DFT results

[r²SCAN on HSE06 geometries] hafnium dioxide in #29, Hf-site Si complexed with a vacant O site, charge -1, spin 1/2, on the O site with 3 Hf at a mean 2.10 Å, about C1 symmetry, nucleus: O with 3 Hf at 2.05 to 2.11 Å, 3.01 Å from the atom with the most spin (remark: the electron may be partly the host's own; in a test radical the isotropic part was over 25% off the all-electron value): ¹⁷O Fermi contact term = -12.3 MHz, anisotropic ¹⁷O hyperfine coupling constant b (A∥ = a + 2b) = -1.65 MHz
[PBEsol on HSE06 geometries] monoclinic zirconium oxide in #14, Zr-site Rh, charge +2, spin 3/2, about C1 symmetry, nucleus: O with 3 Zr at 2.06 to 2.14 Å, 5.25 Å from the atom with the most spin (remark: a lower, rearranged state exists): ¹⁷O Fermi contact term = -1.43 MHz, anisotropic ¹⁷O hyperfine coupling constant b (A∥ = a + 2b) = -3.48 MHz, net spin within the atom's Voronoi cell = 0.072 electrons
[DD-PBE0 on HSE06 geometries] α-aluminium oxide, Al-site Ga complexed with Al-site Mg, charge +2, spin 3/2, about C1 symmetry, nucleus: O with 4 Al at 1.87 to 2.02 Å, 4.47 Å from the atom with the most spin: ¹⁷O Fermi contact term = -6.69 MHz, anisotropic ¹⁷O hyperfine coupling constant b (A∥ = a + 2b) = -6.45 MHz, eQV_zz/h at the ¹⁷O nucleus = -0.99 MHz, net spin within the atom's Voronoi cell = 0.107 electrons